Calculated properties

Calculations on CsLiNpBr6 (P-31c) with HSE06 yield a calculated VBM–CBM gap of 3.24 eV.
Calculations on Ag2CuCoF6 (P21/c) with HSE06 yield a calculated VBM–CBM gap of 3.02 eV.
Calculations on CsBe2SbBr8 (R-3) with HSE06 yield a calculated VBM–CBM gap of 3.51 eV.
With r2SCAN, we obtain for Pd8Pt (I4/mmm) a d ln μ/d ln V of the magnetic moment μ of 1.54 and an incompressibility K of 191 GPa.